First-principles data

monoclinic HfO2 [P2_1/c], point defect Mn_Hf, charge -2, spin 5/2, about C1 symmetry, nucleus: O with 2 Hf at 1.98 to 2.05 Å and 1 Mn at 2.11 Å, 2.11 Å from the atom with the most spin by PBEsol on HSE06 geometries (remark: the sign means little, as η is near 1) => nuclear quadrupole coupling constant of ¹⁷O 0.54 MHz
α-quartz SiO2 [P3_221], N_O–Mg_Si pair, charge +2, spin 1/2, about C1 symmetry, nucleus: O with 1 N at 1.31 Å and 1 Si at 1.69 Å, 1.31 Å from the atom with the most spin by r2SCAN on HSE06 geometries => nuclear quadrupole coupling constant of ¹⁷O -11.7 MHz, Voronoi atomic spin population ρ 0.128 electrons